- orthorhombic TeSeO4 (space group Ima2): DFT-PBEsol median optical transition energy E_med 6.025 eV
- monoclinic Al2Ga2TeSeS2 (space group Cm): PBE0 median optical transition energy E_med 6.582 eV
- CaAu2SiS4 (space group I222): r²SCAN0 median optical transition energy E_med 7.664 eV
- orthorhombic Ca2Pb4Te3Se3 (space group Pmmm): N12-SX median optical transition energy E_med 3.399 eV